At the r²SCAN level, tetragonal (P42/nmc) HfO2 with N on 3.12% of the anion sites and compensating vacancies on 1.56% of the O sites (clamped to the polar phase's (001) plane at 0% biaxial strain, in its own lowest orientation, Hf32O61N2 cell) (remark: not checked against measurements; the tetragonal cell is distorted, and is tetragonal only on average) shows a calculated bandgap (counting any defect levels) of 4.05 eV.
At the HSE06 on r2SCAN+rVV10 geometries level, polar orthorhombic (Pca21) Hf0.5Zr0.5O2 with Al on 6.25% of the cation sites and Ta on 6.25% of the cation sites ((001) film at -2% biaxial strain, one quasi-random Hf14Zr14Al2Ta2O64 cell, uniform polarization reversal through the tetragonal structure) (remark: the tetragonal structure is distorted) shows a calculated bandgap (at the transition state) of 5.34 eV.
According to r²SCAN, centrosymmetric orthorhombic (Pbcn) HfO2 with Sc dopants on 12.5% and Mo dopants on 6.25% of the metal sites (zero pressure, one Hf26Sc4Mo2O64 SQS) (remark: not checked against measurements) has a calculated bandgap (counting any defect levels) of 2.53 eV.
According to HSE06 on r2SCAN+rVV10 geometries, wurtzite AlN doped with Zr (6.25% of cation sites), charge-compensated by cation vacancies (2.08% of cation sites) ((0001) thin film, +2% epitaxial strain, one Al44Zr3N48 SQS supercell, lowest unconstrained path found for ferroelectric switching of 48 f.u.) has a calculated bandgap (at the transition state) of 3.61 eV.
According to r²SCAN, Y,W-codoped polar orthorhombic HfO2 (Pca2₁) with 12.5% Y and 6.25% W on the cation sites (zero pressure, one Hf26Y4W2O64 SQS) (remark: not checked against measurements) has a calculated bandgap (counting any defect levels) of 2.75 eV.
At the HSE06 on r2SCAN+rVV10 geometries level, polar orthorhombic (Pca21) Hf0.5Zr0.5O2 with Mg on 6.25% of the cation sites and compensating vacancies on 3.12% of the O sites ((111) film at +2% biaxial strain, one quasi-random Hf15Zr15Mg2O62 cell, uniform polarization reversal with the polar and spacer layers swapping roles) shows a calculated bandgap (at the transition state) of 5.34 eV.
At the HSE06 on r2SCAN+rVV10 geometries level, Mg and Hf co-doped wurtzite GaN (8.33% and 8.33% of cation sites, respectively) ((0001) thin film, -2% epitaxial strain, one Ga40Mg4Hf4N48 SQS supercell, lowest unconstrained path found for ferroelectric switching of 48 f.u.) shows a calculated bandgap (at the transition state) of 3.12 eV.
At the r2SCAN+rVV10 level, rock salt GaN with Ca on 12.5% of the cation sites and Sn on 12.5% of the cation sites (stress-free, one quasi-random Ga36Ca6Sn6N48 cell) (remark: the same calculation in HSE06 missed its lab check) shows a calculated bandgap (counting any defect levels) of 1.46 eV.
According to r2SCAN+rVV10, PtSSe stacked AbC BaC on a SnS2 layer, its S side down and Se side up (S-Pt-Se) (stacking order: bottom → top, anions: uppercase, in-plane lattices: strained to match) (remark: not checked against measurements) has a calculated bandgap of 1.08 eV.
At the r²SCAN level, zinc-blende-type Al0.75Sc0.25N alloyed with Zn and Zr at cation fractions of 4.17% and 4.17%, respectively (zero pressure, one Al32Sc12Zr2Zn2N48 SQS) (remark: the same calculation in HSE06 missed its lab check) shows a calculated bandgap (counting any defect levels) of 2.70 eV.
According to r²SCAN, Hf0.5Zr0.5O2 in the polar orthorhombic Pca2_1 structure with La replacing 6.25% of the cations and O vacancies on 1.56% (compensating) and 1.56% (uncompensated) of the O sites (zero pressure, one Hf15Zr15La2O62 SQS) (remark: not checked against measurements) has a calculated bandgap (counting any defect levels) of 0.63 eV.
At the LDA level, HfO2:Y,Nb (6.25 and 6.25 cat%, respectively) in the monoclinic P21/c phase (on a (001) polar-phase template at -2% epitaxial strain, in its own energetically favored orientation, one Hf28Y2Nb2O64 quasirandom configuration) (remark: not checked against measurements) shows a calculated bandgap (counting any defect levels) of 3.15 eV.